Simulation summary

PET-MAD-S 1.6 (machine-learned potential) run on Ra2SrCaBr8 in C2/m finished: average volume per atom = 36.5 Å^3/atom